Calculated properties

## CoNi4B5 (Cmcm)
r2SCAN meta-GGA results
shear modulus μ: 131.9 GPa
modulus of elasticity: 343 GPa

## cesium gold oxide (CsAuO) (No. 139)
r2SCAN+rVV10 results
shear modulus μ: 11 GPa
modulus of elasticity: 30 GPa

## KAg2BaTe4 (I4mm)
r2SCAN meta-GGA results
shear modulus μ: 14 GPa
modulus of elasticity: 37 GPa

## Ni3Be (P4/mmm), no spin
r2SCAN meta-GGA results
shear modulus μ: 100 GPa
modulus of elasticity: 260 GPa

## sodium thallium rhodium fluoride (NaTl$_{2}$RhF$_{6}$) (No. 225)
r2SCAN meta-GGA results
shear modulus μ: 23 GPa
modulus of elasticity: 60 GPa

## intermetallic EuPdAl$_{2}$ (No. 63)
r2SCAN meta-GGA results
shear modulus μ: 35 GPa
modulus of elasticity: 89 GPa

## YCoGa2 (Cmcm)
r2SCAN meta-GGA results
shear modulus μ: 41.9 GPa
modulus of elasticity: 110 GPa

## Eu2MgPd2 (Immm)
DFT (PBE) results
shear modulus μ: 23 GPa
modulus of elasticity: 59 GPa

## ScW3OsB5 (Cmcm), no spin
r2SCAN meta-GGA results
shear modulus μ: 183 GPa
modulus of elasticity: 460 GPa

## nickel beryllium phosphide (NiBeP) (No. 62)
r2SCAN meta-GGA results
shear modulus μ: 64 GPa
modulus of elasticity: 169 GPa

## yttrium beryllium silicide (Y$_{2}$BeSi$_{3}$) (No. 191)
r2SCAN meta-GGA results
shear modulus μ: 78.2 GPa
modulus of elasticity: 186 GPa

## GeLi$_{2}$SrTe$_{4}$ (No. 121)
r2SCAN+rVV10 results
shear modulus μ: 15 GPa
modulus of elasticity: 39 GPa